First-principles data

K8Sb2Po (Immm) was studied in r2SCAN+rVV10 shifted to the HSE06 gap, where its calculated blueshift of the absorption onset from the bandgap equals 0.21 eV, its direct absorption onset at α = 10 μm⁻¹ equals 2.11 eV, its linear absorption coefficient (direct transitions, 589 nm) equals 10 per μm and its ideal solar cell efficiency η (thickness L = 0.5 μm, direct absorption) equals 27.1 %.

Rb5SbO4F2 (Amm2) was studied in DFT (r2SCAN), where its calculated band gap equals 3.5 eV.

K2CeAu2Se4 (C2/m) was studied in hybrid DFT (HSE06), where its calculated band gap equals 0.9 eV.

Within DFT (r2SCAN), tetragonal CaLa2Au3 (P4/mmm) is found to have a shortest La–Au bond length of 3.20 Å and a shortest Ca–Au bond length of 3.22 Å.

orthorhombic LaCu6Zn6 (Immm) was studied in DFT (r2SCAN), where its ħω_p equals 4.28 eV, its root-mean-square Fermi velocity equals 4.88 ×10⁵ m/s, its figure of merit ρ0λ equals 14.2 ×10⁻¹⁶ Ω m², its minimum plasma frequency equals 4.02 eV, its maximum plasma frequency equals 4.67 eV and its ρλ along the most favorable axis equals 12.5 ×10⁻¹⁶ Ω m².

tetragonal ZrZn7 (P4/mmm) was studied in DFT (r2SCAN) (remark: metallic, and in good metals electrons carry most of the heat), where its B/G equals 2.76, its longitudinal sound velocity equals 4.44 km/s, its S-wave velocity VS equals 2.19 km/s, its Debye-averaged speed of sound equals 2.46 km/s, its Debye temperature (ΘD) equals 296 K and its minimum lattice thermal conductivity equals 0.80 W m⁻¹ K⁻¹.

CsAuI4O12 (P-1) was studied in DFT (r2SCAN), where its ΔE(VB1–VB2) equals 0.00 eV.

Within DFT (r2SCAN), monoclinic ZrTiC (C2/m) is found to have an average atomic basin volume of zirconium from Bader analysis of 17.4 Å^3, an average atomic basin volume of titanium from Bader analysis of 13.6 Å^3 and an average atomic basin volume of carbon from Bader analysis of 14.7 Å^3.

orthorhombic LaNi4Sn (Cmmm) was studied in DFT (r2SCAN), where its average atomic basin volume of lanthanum from Bader analysis equals 20.2 Å^3, its average atomic basin volume of nickel from Bader analysis equals 13.8 Å^3 and its average atomic basin volume of tin from Bader analysis equals 19.6 Å^3.

hexagonal Ba5In2Al2IrO13Cl (P63/mmc) was studied in hybrid DFT (HSE06), where its maximum absolute local magnetic moment on Ir (atomic-sphere integration) equals 0.91 Bohr magnetons and its maximum absolute local magnetic moment on O (atomic-sphere integration) equals 0.10 Bohr magnetons.

Within DFT (r2SCAN), orthorhombic Cr2MnIrN (Pmm2) is found to have a largest sphere-integrated spin magnetisation of 3.00 Bohr magnetons.

Within DFT (r2SCAN), monoclinic MgPd3Sb (P2/m) is found to have a N(EF) including spin-orbit coupling of 0.34 per eV per atom.